Calculated properties

[PBEsol on r2SCAN geometries] I/Cu(111) at a coverage of 1.5 atoms/nm², recoil ejection of I from the surface, outermost I atom with 3 I-Cu bonds to the surface, recoil along the outward surface normal, 0.66 nm² cell, 0 K (remark: the same calculation in r2SCAN missed its lab check on differences between elements' cohesive energies): frozen-geometry removal energy E_rem of neutral I = 3.12 eV